DFT results

| Crystal | Space group | Functional | Reflectivity at 450 nm [%] | Reflectivity at 550 nm [%] | Reflectivity at 633 nm [%] | Reflectivity at 650 nm [%] |
|---|---|---|---|---|---|---|
| Ni<sub>5</sub>GaB<sub>2</sub> | #71 | r2SCAN meta-GGA | 48 | 53 | 60 | 62 |
| Ta3CrAl2C2 | P3m1 | r2SCAN meta-GGA | 43 | 47 | 51 | 52 |
| Ca<sub>2</sub>PdPtZn | #44 | r2SCAN meta-GGA | 42 | 47 | 47 | 50 |
| Cu<sub>5</sub>AgAl<sub>6</sub> | #10 | r2SCAN meta-GGA | 74 | 72 | 71 | 70 |
| Mg<sub>3</sub>Pd<sub>3</sub>Ga<sub>8</sub> | #71 | r2SCAN meta-GGA | 65 | 64 | 64 | 64 |
| Ta<sub>4</sub>SiSb<sub>2</sub> | #140 | r2SCAN meta-GGA | 52 | 52 | 53 | 54 |
| LaCo<sub>3</sub>Si<sub>7</sub> | #167 | r2SCAN meta-GGA | 50 | 50 | 51 | 51 |
| PuB4 | P4/mbm | r2SCAN meta-GGA | 41 | 48 | 50 | 50 |
| Ni<sub>8</sub>SiAs<sub>2</sub> | #12 | r2SCAN meta-GGA | 44 | 54 | 57 | 58 |
| Mg<sub>4</sub>PdPtSi<sub>2</sub> | #187 | r2SCAN meta-GGA | 49 | 50 | 51 | 51 |
| TaNb5Mo6 | Immm | r2SCAN meta-GGA | 56 | 53 | 57 | 58 |
| Pd4AuSn | C2/m | r2SCAN meta-GGA | 51 | 59 | 62 | 62 |
| Rh3P2 | P-4m2 | r2SCAN meta-GGA | 53 | 50 | 48 | 48 |
| ZrAg<sub>3</sub> | #59 | r2SCAN meta-GGA | 45 | 53 | 55 | 55 |
| Sr<sub>2</sub>AgGa<sub>4</sub>Sn<sub>3</sub> | #115 | r2SCAN meta-GGA | 57 | 57 | 60 | 61 |
| La4BiSb2Te | P2/m | r2SCAN+rVV10 | 35 | 37 | 36 | 35 |
| Sr<sub>3</sub>Ir<sub>4</sub>In<sub>4</sub> | #217 | r2SCAN meta-GGA | 33 | 52 | 54 | 53 |
| Sr<sub>2</sub>Cu<sub>4</sub>AuAs<sub>3</sub> | #115 | r2SCAN meta-GGA | 38 | 41 | 51 | 49 |
| TbBi | #225 | r2SCAN+rVV10 | 41 | 41 | 41 | 41 |
| MgAg<sub>2</sub>In | #194 | r2SCAN meta-GGA | 70 | 65 | 67 | 65 |
| Ca<sub>2</sub>PdZn<sub>3</sub>Ge<sub>4</sub> | #115 | r2SCAN meta-GGA | 51 | 48 | 54 | 56 |
| SrYIn | #129 | r2SCAN meta-GGA | 51 | 47 | 42 | 44 |
| Ni<sub>12</sub>Pd<sub>2</sub>Si<sub>7</sub> | #174 | r2SCAN meta-GGA | 50 | 53 | 54 | 54 |
| K<sub>3</sub>Ag<sub>2</sub>Cl<sub>6</sub> | #139 | r2SCAN+rVV10 | 3 | 7 | 5 | 4 |